Computed values

Calculations on Se substituting for I in Rb2MgCl2I2 (I4/mmm) (1 in 10) with DFT (r2SCAN) (remark: doubtful) yield a maximum spin magnetic moment on a single atom of 0.621 μB.
Calculations on the (100) CaNbBi2O8 surface (Cmmm) (d_slab = 10.4 Å) with MVS yield a density of states within about 0.2 eV of the Fermi energy of 0.113 states/eV per atom.
With hybrid DFT (HSE06), we obtain for the (001) Cr4SnS8 surface (F-43m) (d_slab = 5.0 Å) a calculated band gap of 1.2 eV.
With TPSS, we obtain for ordered Hf0.75Zr0.25S0.5Se1.5 (Pm) an electron band mass of 0.47 m_e.